DFT results

compound & space group & theory & computed E$_g$^dir [eV] \\
\hline
monoclinic NaH$_4$BO$_4$ & P2$_1$/c & PBE0@PBE & 7.779 \\